First-principles data

Q: What does binary-encounter-Bethe (BEB) theory on Hartree-Fock orbitals with an ωB97M-V threshold give for gaseous WSF (name: fluorosulfidotungsten) (remark: not checked against measurements; Hartree-Fock's electronic state may differ from DFT's)?
A: The electron-impact ionization rate coefficient (Maxwellian electrons, kT = 2 eV) is 3.1e-16 m³/s, the electron-impact ionization rate coefficient (Maxwellian electrons, kT = 3 eV) is 2.4e-15 m³/s, the electron-impact ionization rate coefficient (Maxwellian electrons, kT = 5 eV) is 1.5e-14 m³/s and the electron-impact ionization rate coefficient (Maxwellian electrons, kT = 10 eV) is 7e-14 m³/s.

Task: estimate the binary-encounter-Bethe (BEB) theory on Hartree-Fock orbitals with an ωB97M-V threshold result for gaseous SiF2(NiPr2) (name: (diisopropylamido)difluorosilicon) (remark: not checked against measurements).
Answer: electron-impact ionization rate coefficient (Maxwellian electrons, kT = 2 eV) 4e-16 m³/s, electron-impact ionization rate coefficient (Maxwellian electrons, kT = 3 eV) 3e-15 m³/s, electron-impact ionization rate coefficient (Maxwellian electrons, kT = 5 eV) 2.1e-14 m³/s and electron-impact ionization rate coefficient (Maxwellian electrons, kT = 10 eV) 1.2e-13 m³/s

Task: estimate the binary-encounter-Bethe (BEB) theory on Hartree-Fock orbitals with an ωB97M-V threshold result for gaseous PCl2(SH) (name: dichloro(sulfanyl)phosphine) (remark: not checked against measurements).
Answer: electron-impact ionization rate coefficient (Maxwellian electrons, kT = 2 eV) 3.1e-16 m³/s, electron-impact ionization rate coefficient (Maxwellian electrons, kT = 3 eV) 2.7e-15 m³/s, electron-impact ionization rate coefficient (Maxwellian electrons, kT = 5 eV) 1.8e-14 m³/s and electron-impact ionization rate coefficient (Maxwellian electrons, kT = 10 eV) 9.4e-14 m³/s

Task: estimate the binary-encounter-Bethe (BEB) theory on Hartree-Fock orbitals with an ωB97M-V threshold result for gaseous GaH3(NMe3) (name: trihydrido(trimethylamine)gallium) (remark: not checked against measurements).
Answer: electron-impact ionization rate coefficient (Maxwellian electrons, kT = 2 eV) 3.9e-16 m³/s, electron-impact ionization rate coefficient (Maxwellian electrons, kT = 3 eV) 3e-15 m³/s, electron-impact ionization rate coefficient (Maxwellian electrons, kT = 5 eV) 1.9e-14 m³/s and electron-impact ionization rate coefficient (Maxwellian electrons, kT = 10 eV) 9.8e-14 m³/s

Task: estimate the binary-encounter-Bethe (BEB) theory on Hartree-Fock orbitals with an ωB97M-V threshold result for gaseous SiF4(PMe3) (name: tetrafluoro(trimethylphosphine)silicon) (remark: not checked against measurements).
Answer: electron-impact ionization rate coefficient (Maxwellian electrons, kT = 2 eV) 1.5e-16 m³/s, electron-impact ionization rate coefficient (Maxwellian electrons, kT = 3 eV) 1.5e-15 m³/s, electron-impact ionization rate coefficient (Maxwellian electrons, kT = 5 eV) 1.2e-14 m³/s and electron-impact ionization rate coefficient (Maxwellian electrons, kT = 10 eV) 8.3e-14 m³/s

Q: What does binary-encounter-Bethe (BEB) theory on Hartree-Fock orbitals with an ωB97M-V threshold give for gaseous BBr2I (name: dibromoiodoborane) (remark: not checked against measurements)?
A: The electron-impact ionization rate coefficient (Maxwellian electrons, kT = 2 eV) is 4.7e-16 m³/s, the electron-impact ionization rate coefficient (Maxwellian electrons, kT = 3 eV) is 3.9e-15 m³/s, the electron-impact ionization rate coefficient (Maxwellian electrons, kT = 5 eV) is 2.4e-14 m³/s and the electron-impact ionization rate coefficient (Maxwellian electrons, kT = 10 eV) is 1.2e-13 m³/s.

Task: estimate the binary-encounter-Bethe (BEB) theory on Hartree-Fock orbitals with an ωB97M-V threshold result for gaseous As(O)H2 (name: dihydridooxoarsenic) (remark: not checked against measurements; its ionization threshold is unsure).
Answer: electron-impact ionization rate coefficient (Maxwellian electrons, kT = 2 eV) 1.4e-16 m³/s, electron-impact ionization rate coefficient (Maxwellian electrons, kT = 3 eV) 1.1e-15 m³/s, electron-impact ionization rate coefficient (Maxwellian electrons, kT = 5 eV) 7.4e-15 m³/s and electron-impact ionization rate coefficient (Maxwellian electrons, kT = 10 eV) 3.8e-14 m³/s

Task: estimate the binary-encounter-Bethe (BEB) theory on Hartree-Fock orbitals with an ωB97M-V threshold result for gaseous Ru(CO)4(thf) (name: tetracarbonyl(tetrahydrofuran)ruthenium) (remark: not checked against measurements; Hartree-Fock's electronic state may differ from DFT's).
Answer: electron-impact ionization rate coefficient (Maxwellian electrons, kT = 2 eV) 8.2e-16 m³/s, electron-impact ionization rate coefficient (Maxwellian electrons, kT = 3 eV) 5e-15 m³/s, electron-impact ionization rate coefficient (Maxwellian electrons, kT = 5 eV) 2.9e-14 m³/s and electron-impact ionization rate coefficient (Maxwellian electrons, kT = 10 eV) 1.5e-13 m³/s

Task: estimate the binary-encounter-Bethe (BEB) theory on Hartree-Fock orbitals with an ωB97M-V threshold result for gaseous TiCpCl3 (name: trichloro(cyclopentadienyl)titanium) (remark: not checked against measurements; Hartree-Fock's electronic state may differ from DFT's).
Answer: electron-impact ionization rate coefficient (Maxwellian electrons, kT = 2 eV) 4.5e-16 m³/s, electron-impact ionization rate coefficient (Maxwellian electrons, kT = 3 eV) 4e-15 m³/s, electron-impact ionization rate coefficient (Maxwellian electrons, kT = 5 eV) 2.7e-14 m³/s and electron-impact ionization rate coefficient (Maxwellian electrons, kT = 10 eV) 1.5e-13 m³/s

Q: What does binary-encounter-Bethe (BEB) theory on Hartree-Fock orbitals with an ωB97M-V threshold give for gaseous ScCl3(SMe2) (name: trichloro(dimethyl sulfide)scandium) (remark: not checked against measurements; Hartree-Fock's electronic state may differ from DFT's)?
A: The electron-impact ionization rate coefficient (Maxwellian electrons, kT = 2 eV) is 3.3e-16 m³/s, the electron-impact ionization rate coefficient (Maxwellian electrons, kT = 3 eV) is 3.4e-15 m³/s, the electron-impact ionization rate coefficient (Maxwellian electrons, kT = 5 eV) is 2.6e-14 m³/s and the electron-impact ionization rate coefficient (Maxwellian electrons, kT = 10 eV) is 1.4e-13 m³/s.

Q: What does binary-encounter-Bethe (BEB) theory on Hartree-Fock orbitals with an ωB97M-V threshold give for gaseous Mo(CO)3(CNMe) (name: tricarbonyl(methyl isocyanide)molybdenum) (remark: not checked against measurements; Hartree-Fock's electronic state may differ from DFT's)?
A: The electron-impact ionization rate coefficient (Maxwellian electrons, kT = 2 eV) is 1.4e-15 m³/s, the electron-impact ionization rate coefficient (Maxwellian electrons, kT = 3 eV) is 6.9e-15 m³/s, the electron-impact ionization rate coefficient (Maxwellian electrons, kT = 5 eV) is 3.2e-14 m³/s and the electron-impact ionization rate coefficient (Maxwellian electrons, kT = 10 eV) is 1.4e-13 m³/s.

Task: estimate the binary-encounter-Bethe (BEB) theory on Hartree-Fock orbitals with an ωB97M-V threshold result for gaseous CuF2 (name: copper difluoride) (remark: not checked against measurements; Hartree-Fock's electronic state may differ from DFT's).
Answer: electron-impact ionization rate coefficient (Maxwellian electrons, kT = 2 eV) 1.9e-17 m³/s, electron-impact ionization rate coefficient (Maxwellian electrons, kT = 3 eV) 2.7e-16 m³/s, electron-impact ionization rate coefficient (Maxwellian electrons, kT = 5 eV) 2.8e-15 m³/s and electron-impact ionization rate coefficient (Maxwellian electrons, kT = 10 eV) 2.1e-14 m³/s

Task: estimate the binary-encounter-Bethe (BEB) theory on Hartree-Fock orbitals with an ωB97M-V threshold result for gaseous Re(OH)2 (name: dihydroxorhenium) (remark: not checked against measurements; its ionization threshold is unsure; Hartree-Fock's electronic state may differ from DFT's; a ground state's spin is unsure).
Answer: electron-impact ionization rate coefficient (Maxwellian electrons, kT = 2 eV) 3.1e-16 m³/s, electron-impact ionization rate coefficient (Maxwellian electrons, kT = 3 eV) 2.1e-15 m³/s, electron-impact ionization rate coefficient (Maxwellian electrons, kT = 5 eV) 1.2e-14 m³/s and electron-impact ionization rate coefficient (Maxwellian electrons, kT = 10 eV) 6e-14 m³/s

Q: What does binary-encounter-Bethe (BEB) theory on Hartree-Fock orbitals with an ωB97M-V threshold give for gaseous Hdmae (name: 2-dimethylaminoethanol) (remark: not checked against measurements)?
A: The electron-impact ionization rate coefficient (Maxwellian electrons, kT = 2 eV) is 2.9e-16 m³/s, the electron-impact ionization rate coefficient (Maxwellian electrons, kT = 3 eV) is 2.2e-15 m³/s, the electron-impact ionization rate coefficient (Maxwellian electrons, kT = 5 eV) is 1.5e-14 m³/s and the electron-impact ionization rate coefficient (Maxwellian electrons, kT = 10 eV) is 8.6e-14 m³/s.

Q: What does binary-encounter-Bethe (BEB) theory on Hartree-Fock orbitals with an ωB97M-V threshold give for gaseous CF3COF (name: trifluoroacetyl fluoride) (remark: not checked against measurements)?
A: The electron-impact ionization rate coefficient (Maxwellian electrons, kT = 2 eV) is 1.5e-17 m³/s, the electron-impact ionization rate coefficient (Maxwellian electrons, kT = 3 eV) is 2.2e-16 m³/s, the electron-impact ionization rate coefficient (Maxwellian electrons, kT = 5 eV) is 2.7e-15 m³/s and the electron-impact ionization rate coefficient (Maxwellian electrons, kT = 10 eV) is 2.5e-14 m³/s.

Q: What does binary-encounter-Bethe (BEB) theory on Hartree-Fock orbitals with an ωB97M-V threshold give for gaseous Fe(dmbd) (name: (2,3-dimethylbutadiene)iron) (remark: not checked against measurements; its ionization threshold is unsure; Hartree-Fock's electronic state may differ from DFT's)?
A: The electron-impact ionization rate coefficient (Maxwellian electrons, kT = 2 eV) is 1.6e-15 m³/s, the electron-impact ionization rate coefficient (Maxwellian electrons, kT = 3 eV) is 7.5e-15 m³/s, the electron-impact ionization rate coefficient (Maxwellian electrons, kT = 5 eV) is 3.3e-14 m³/s and the electron-impact ionization rate coefficient (Maxwellian electrons, kT = 10 eV) is 1.4e-13 m³/s.